First-principles data

[r2SCAN on HSE06 geometries] InGaZnO4 (P2/m, #10), Hf-vacancy pair (Hf_In–V_Zn), Ga and Zn arranged in rows, spin-1/2 defect of charge 0, on the In site surrounded by 6 O at 2.19 Å on average, symmetry close to C1 (remark: this charge is never the stable one): N↑ − N↓ summed over all Ga atoms = -0.02 electrons, N↑ − N↓ summed over all Hf atoms = 0.00 electrons, N↑ − N↓ summed over all In atoms = 0.00 electrons, N↑ − N↓ summed over all O atoms = 1.00 electrons, N↑ − N↓ summed over all Zn atoms = 0.02 electrons